DFT results

[r²SCAN+rVV10//rev-vdW-DF2] reaction Mo(EtCp)* + O* → Mo(cyclo[C(CHCH3)CHCHCHCH])* + OH* on Mo(110) (remark: the same calculation in rev-vdW-DF2 missed its lab check; the barrier may be too low, as DFT didn't follow the whole path): activation barrier from reactants adsorbed at infinite separation = 1.64 eV
[RPBE//rev-vdW-DF2] reaction Ru(dmpd)* + O* → Ru* + CH3C(CH2)CHC(CH3)CH2O* on Ru(10-11), dmpd: 2,4-dimethylpentadienyl (remark: the saddle is only one stage's, and another may be higher; a much lower path may exist; DFT didn't follow the whole path): activation barrier from reactants adsorbed at infinite separation = 3.04 eV